Simulation summary

We ran TASK on CdI2-type TiTe$_2$ and found that its mean density of states in a window of roughly ±0.2 eV centred on E$_F$ is 0.361 states/eV per atom and its mean Fermi velocity ⟨v$_F$⟩ is 3.935 10⁵ m/s.